Simulation summary

Formula, Space group, System, Theory, Remark, Result
BiNdPd, "F-43m, cubic", conduction-band electrons, hybrid DFT (HSE06), -, (PF/τ)_max (300 K) 21 ×10¹⁰ W/(m K² s); (PF/τ)_max (600 K) 51 ×10¹⁰ W/(m K² s); (PF/τ)_max (900 K) 84 ×10¹⁰ W/(m K² s)
Ca2In2O5, "Ima2, orthorhombic", holes in the valence band, HSE06 + SOC, -, (PF/τ)_max (300 K) 8.5 ×10¹⁰ W/(m K² s); (PF/τ)_max (600 K) 16 ×10¹⁰ W/(m K² s); (PF/τ)_max (900 K) 22 ×10¹⁰ W/(m K² s)
O15Sr5Ta4, "P-3m1, trigonal", conduction-band electrons, HSE06 + SOC, -, (S²σ/τ)_max at room temperature subject to abs(S) ≥ 100 μV/K 4.2 ×10¹⁰ W/(m K² s)
Ga2SnTe, "I-42d, tetragonal", conduction-band electrons, r2SCAN + SOC, "The undoped crystal's own electrons and holes change the coefficient by 10 μV/K or more up to 10¹⁸ per cm³ at 600 K and up to 10¹⁹ at 900 K, and the second set's often at heavier doping and lower temperature too. Those values hang on the gap, and on giving electrons and holes the same relaxation time. r2SCAN usually makes a gap too narrow. HSE06 gives these bands a gap of 0.56 eV", (S²σ/τ)_max at room temperature subject to abs(S) ≥ 100 μV/K 8.0 ×10¹⁰ W/(m K² s)